{"compound": "hydroxylated wurtzite ZnO(0001), with 5.6 bridging OH per nm²", "system": "etch step *Zn + *OH + HF(g) + H2O(g) → *Zn-F + H2O(g) + H2O(g) (HF turning OH into H2O, with H2O as the proton's relay), 1.08 nm² cell", "method": "r2SCAN+rVV10", "remark": "other bonds change too; the polar slab has an unscreened field; the saddle covers only a later part of the step; charges from the smooth valence density", "partial charge (Bader) on the reacting fluorine at the transition state [e]": -0.81}
{"compound": "Ru(10-10) with a terrace F coverage of 4.4 nm⁻²", "system": "etch step *RuO3 + *F → RuO3F(g) (the Ru is an adatom, and takes F from the terrace), 0.92 nm² supercell", "method": "r2SCAN+rVV10", "remark": "its electronic state is in doubt; r2SCAN+rVV10's magnetism here may be an artefact; the saddle may be that of another motion", "QTAIM charge of the reacting F atom in the transition state [e]": -0.63}